First-principles data

crystal & case & method & remark & result \\
\hline
pristine Ru(0001) & Si atom (bonded to 3 Cl and Si; one of 2 alike) of intact adsorbed Si2Cl6, coverage 0.99 per nm² & r2SCAN ΔSCF on r2SCAN+rVV10 geometries & its lab check passed, but had no case like this; at best metastable, as a reacted form is lower & Si 2p3/2 core-level binding energy relative to E_F (calibrated against one experimental peak) 102.92 eV \\
amorphous InGaZnO4 & O atom (bonded to 1 Ga and 3 Zn; to 1 Ga and 2 Zn without the defect; 3.09 Å from the defect) at interstitial H (charge -1; as H on metal; nearest metals Zn at 1.6 Å, Ga at 1.7 Å, Zn at 3.0 Å, Zn at 3.2 Å and Ga at 3.3 Å) & DFT (r2SCAN) & such values missed their lab check; a learned potential made the glass; usually not the lowest form at this charge & C_Q (e²qQ/h) of ¹⁷O 3.46 MHz; quadrupolar asymmetry 0.68 \\
a-Ga2O3 & O atom (neighbours Ga at 1.89 Å (which has 4 O), Ga at 2.05 Å (5 O); H at 1.005 Å; 1.01 Å from the defect) at interstitial H (charge 0; as a hydroxyl; nearest metals Ga at 2.1 Å, Ga at 2.4 Å, Ga at 2.6 Å, Ga at 2.9 Å and Ga at 3.4 Å) & HSE06 on r2SCAN geometries & not checked against measurements; a learned potential made the glass; this form is never the stable one in HSE06 & ¹⁷O a_iso -100 MHz; ¹⁷O HFC tensor principal value of least magnitude -84.0 MHz; principal ¹⁷O hyperfine coupling constant of intermediate magnitude -84.0 MHz; largest-magnitude principal value of the ¹⁷O hyperfine tensor -131 MHz \\
formation of cyclo[CH2CH2CHCHCH]* and H* from cyclo[CH2CH2CH2CHCH]* on the CoAl(110) facet with Al/Co termination & - & rev-vdW-DF2 & - & transition-state C–H bond length for the bond being broken 1.52 angstrom; absolute value of the transition-state imaginary frequency, frozen slab 866 cm^-1; net adsorbate charge at the transition state from Bader analysis -0.68 e; zero-point vibrational energy correction to the forward reaction barrier -0.12 eV \\